DFT results

alpha-alumina (R-3c, rhombohedral), carbon on the oxygen site complexed with gallium on the aluminum site, charge -1, spin 1/2, about C1 symmetry, nucleus: Ga with 1 C at 1.86 Å and 5 O at 1.92 to 2.20 Å, part of the defect, 1.86 Å from the atom with the most spin; HSE06 hybrid DFT (remark: the isotropic part lacks core polarization); isotropic ⁶⁹Ga hyperfine coupling a: -102 MHz; axial ⁶⁹Ga hyperfine coupling b (A∥ = a + 2b): 9.61 MHz
hexagonal gallium nitride, lithium on the gallium site complexed with the lithium interstitial, charge 0, spin 1/2, about Cs symmetry, nucleus: Ga with 4 N at 1.94 to 1.95 Å, 4.37 Å from the atom with the most spin, mean of 2 alike; DD-PBE0 on HSE06 geometries (remark: the isotropic part lacks core polarization); isotropic ⁶⁹Ga hyperfine coupling a: -9.13 MHz; axial ⁶⁹Ga hyperfine coupling b (A∥ = a + 2b): 0.98 MHz
zinc-blende gallium arsenide, arsenic antisite on the gallium site complexed with beryllium on the gallium site, charge 0, spin 1/2, about Cs symmetry, nucleus: Ga with 4 As at 2.45 to 2.46 Å, 10.14 Å from the atom with the most spin; DD-PBE0 on HSE06 geometries (remark: the isotropic part lacks core polarization); isotropic ⁶⁹Ga hyperfine coupling a: 66.4 MHz; axial ⁶⁹Ga hyperfine coupling b (A∥ = a + 2b): 1.95 MHz
3C-gallium phosphide, chromium on the gallium site, charge -2, spin 5/2, about Td symmetry, nucleus: Ga with 4 P at 2.31 to 2.38 Å, 3.83 Å from the atom with the most spin, mean of 12 alike; r2SCAN on HSE06 geometries (remark: the isotropic part lacks core polarization; in a test radical the isotropic part was over 25% off the all-electron value); isotropic ⁶⁹Ga hyperfine coupling a: 40.4 MHz; axial ⁶⁹Ga hyperfine coupling b (A∥ = a + 2b): 0.69 MHz
wurtzite AlN (P63mc), Ga on Al's site next to interstitial N, charge +2, spin 1/2, about C1 symmetry, nucleus: Ga with 3 N at 1.86 to 1.87 Å, part of the defect, 2.44 Å from the atom with the most spin; DD-PBE0 on HSE06 geometries (remark: the isotropic part lacks core polarization); isotropic ⁶⁹Ga hyperfine coupling a: 1.19 MHz; axial ⁶⁹Ga hyperfine coupling b (A∥ = a + 2b): 0.25 MHz
InGaZnO4 (P2/m), vacancy of O, Ga and Zn ordered in rows, charge +1, spin 1/2, on the O site with 3 In and 1 Zn at a mean 2.12 Å, about Cs symmetry, nucleus: Ga with 5 O at 1.86 to 2.13 Å, 3.59 Å from the atom with the most spin, mean of 2 alike; HSE06 hybrid DFT (remark: this charge is never the stable one; the isotropic part lacks core polarization); isotropic ⁶⁹Ga hyperfine coupling a: 50.3 MHz; axial ⁶⁹Ga hyperfine coupling b (A∥ = a + 2b): 1.39 MHz
monoclinic gallium oxide, vanadium on the gallium site, charge +1, spin 1/2, on the Ga site with 6 O at a mean 2.00 Å, about Cs symmetry, nucleus: Ga with 6 O at 1.93 to 2.08 Å, 3.07 Å from the atom with the most spin, mean of 2 alike; PBEsol on HSE06 geometries (remark: the isotropic part lacks core polarization); isotropic ⁶⁹Ga hyperfine coupling a: 146 MHz; axial ⁶⁹Ga hyperfine coupling b (A∥ = a + 2b): 2.51 MHz
diamond cubic silicon, substitutional gallium impurity complexed with a substitutional selenium impurity, charge 0, spin 1/2, about C3v symmetry, nucleus: Ga with 3 Si at 2.38 Å and 1 Se at 2.63 Å, part of the defect, 4.11 Å from the atom with the most spin; HSE06 hybrid DFT (remark: probably depends on the cell's size; the isotropic part lacks core polarization); isotropic ⁶⁹Ga hyperfine coupling a: 7.24 MHz; axial ⁶⁹Ga hyperfine coupling b (A∥ = a + 2b): 5.85 MHz